Calculated properties

crystal & symmetry & case & method & remark & result \\
\hline
3C-carborundum & F$\bar{4}$3m & substitutional Cr impurity at the Si site (CrSi), 3C polytype, charge +1, spin 1/2, about D2d symmetry, nucleus: Cr with 4 C at 1.89 to 1.90 Å, part of the defect and with the most spin & PBEsol on HSE06 geometries & not checked against measurements & quadrupole coupling eQVzz/h of ⁵³Cr -21.7 MHz \\
near-interface V_O, SiO$_2$ on the polar faces of Al$_{0.25}$Ga$_{0.75}$N & - & a-SiO$_2$, 1.0 Å from interface 1 on metal-polar Al$_{0.25}$Ga$_{0.75}$N(0001), 1 Al + 1 Si nearest neighbours & DFT (r2SCAN) & one site in one model; includes a wider rearrangement of the stack; the same calculation in HSE06 missed its lab check & transition level above valence band of Al0.25Ga0.75N (+2/0) 1.69 eV \\
amorphous 1:2:1 indium-gallium-zinc oxide & - & Ga atom (bonded to 4 O; 3.96 Å from the defect) at interstitial H (charge -1; as a hydroxyl; nearest metals Zn at 2.3 Å, Zn at 2.4 Å, Zn at 2.6 Å, Ga at 2.8 Å and Ga at 3.5 Å) & DFT (r2SCAN) & such values missed their lab check; a learned potential made the glass; metals trap two of the electrons, and in HSE06 such forms are almost never as stable as charge +1; includes a lasting rearrangement of the glass & quadrupole coupling C_Q of ⁷¹Ga 24.0 MHz; field-gradient asymmetry η 0.63 \\
free-standing Hf$_{0.5}$Zr$_{0.5}$O$_2$ slab (parent phase: monoclinic P21/c, orientation: (001), cation layers: 6) & - & Hf and Zr in alternate planes, 2×1 cell, bare, doped with 1 Ta for Hf and 1 N for O per 53 Å² cell, dopants in the second cation layer at the face with the lower vacuum level before doping & one-shot HSE06 on r2SCAN+rVV10 orbitals and geometries & the same calculation in r2SCAN+rVV10 missed its lab check & segregation energy from the film's middle (negative if favorable) -0.085 eV per Ta \\
amorphous 4:1:1 indium-gallium-zinc oxide & - & O atom (bonded to 2 In and 1 Ga; 3.72 Å from the defect) at an O vacancy (charge 0; the missing O was bonded to 4 In; nearest metals In at 1.8 Å, In at 2.0 Å, In at 2.4 Å, In at 2.7 Å and In at 3.6 Å) & DFT (r2SCAN) & not checked against measurements; a learned potential made the glass; it may ionize in a larger cell; with the core hole its sign may differ & initial-state O 1s binding-energy shift (relative to its element's mean in the defect-free film) 0.12 eV; initial-state O 1s binding-energy shift (relative to the same atom without the defect) -0.30 eV \\
Hf transport along the (11$\bar{2}$2)/[1$\bar{1}$00] symmetric tilt grain boundary in hexagonal close-packed Ru & - & - & DFT (r2SCAN) & this method missed its lab check & activation energy including any defect formation (along [1-100]) 4.23 eV; activation energy including any defect formation (along [11-2-3]) 3.70 eV; activation energy in the easiest direction minus the bulk's -1.16 eV; activation energy in the easiest direction minus the bulk's, plus the segregation energy -1.70 eV \\
indium zinc oxide (amorphous, 5 In per 1 Zn) & - & O atom (neighbours In at 2.06 Å (which has 5 O), In at 2.09 Å (4 O), In at 2.10 Å (5 O); 2.63 Å from the defect) at interstitial H (charge -1; as H on metal; nearest metals Zn at 1.8 Å, In at 2.0 Å, In at 3.3 Å, In at 3.3 Å and In at 3.4 Å) & LAK ΔSCF on r2SCAN geometries & not checked against measurements; a learned potential made the glass; usually not the lowest form at this charge; without the cell's charged background, about 0.2 eV higher per unit of positive charge & core-level O 1s binding-energy shift (relative to its element's mean in the defect-free film) -0.08 eV \\
reaction Co(acac)3* → Co(acac)2* + acac* on Si-terminated CoSi2(111) precovered with 4.0 Si per nm² & - & 1.49 nm² cell, acac: acetylacetonate & rev-vdW-DF2 & this method puts whole depositions too far uphill; the surface itself rearranges & reaction energy (each species adsorbed separately) -1.45 eV \\
NH$_2$* → NH* + H* on the Al-terminated Ni$_2$Al$_3$(10$\bar{1}$1) surface & - & - & RPBE//rev-vdW-DF2 & - & activation barrier from the adsorbed reactant 1.75 eV \\
bare RuAl(110) & - & ordered monolayer of the phosphonic acid C11H23O3P (R-PO(OH)2 → RPO3H* + ½ H2, R = undec-10-enyl), 3.99 molecules per nm², 1 per cell & rev-vdW-DF2 & r2SCAN+rVV10's magnetism here may be an artefact & number of gauche bonds in the tails 0 per cell; mean number of bonds to the surface 2 per molecule; bond length from the molecule's O to the surface's Al 1.89 Å; bond length from the molecule's O to the surface's Ru 2.22 Å \\
antipolar orthorhombic Pbca HfO$_2$ with an uncompensated oxygen-vacancy concentration of 3.12% of O sites & - & clamping: polar-phase (111) plane at +2% biaxial strain, orientation: lowest in energy for this phase, cell: Hf$_{32}$O$_{62}$ & HSE06 on r2SCAN+rVV10 geometries & not checked against measurements & highest filled level relative to the polar Pca21 film's (aligned at the anions) -0.01 eV; lowest empty level relative to the polar Pca21 film's (aligned at the anions) 0.06 eV \\
amorphous 1:1:4 indium-gallium-zinc oxide & - & O atom (of a hydroxyl; neighbours Zn at 2.05 Å (which has 4 O), Zn at 2.12 Å (5 O), Zn at 2.13 Å (5 O); H at 0.965 Å; 0.97 Å from the defect) at interstitial H (charge -1; as a hydroxyl; nearest metals Zn at 2.5 Å, Zn at 2.5 Å, In at 2.7 Å, Zn at 2.7 Å and Zn at 2.8 Å) & DFT (r2SCAN) & such values missed their lab check; a learned potential made the glass; metals trap two of the electrons, and in HSE06 such forms are almost never as stable as charge +1; includes a lasting rearrangement of the glass & quadrupole coupling C_Q of ¹⁷O -7.34 MHz; field-gradient asymmetry η 0.34 \\
theta-aluminium oxide & - & substitutional F impurity at the O site adjacent to H in an interstitial position (F$_{O}$–H$_{i}$), -1 charge state, spin-1/2, at the O site with 3 Al neighbors at an average distance of 1.83 Å, near-C1 symmetry & hybrid DFT (HSE06) & this charge is never the stable one & net spin on all the Al atoms 0.57 electrons; net spin on all the F atoms 0.07 electrons; net spin on all the H atoms 0.03 electrons; net spin on all the O atoms 0.33 electrons \\
step NH* + O* → OH* + N* on the (100) facet of Ir & - & - & optB88-vdW//rev-vdW-DF2 & not checked against measurements & reaction energy (each species adsorbed separately) 0.26 eV \\
wurtzite GaN & P63mc & Ca on Ga's site next to interstitial F, charge -1, spin 1/2, about C1 symmetry, nucleus: N with 4 Ga at 1.94 to 1.96 Å, 2.72 Å from the atom with the most spin & r2SCAN on HSE06 geometries & - & net spin on the atom (in its Voronoi cell) 0.104 electrons \\
aluminium nitride & - & substitutional Ag impurity at the Al site (AgAl), charge -1, spin 1/2, about C3v symmetry, nucleus: N with 4 Al at 1.88 to 1.91 Å, 2.9 Å from the atom with the most spin, mean of 3 alike & hybrid DFT (HSE06) & - & principal ¹⁴N hyperfine value (smallest in size) 1.38 MHz; principal ¹⁴N hyperfine value (middle in size) 1.41 MHz; principal ¹⁴N hyperfine value (largest in size) 4.60 MHz; core-polarization part of the isotropic ¹⁴N hyperfine coupling -0.95 MHz \\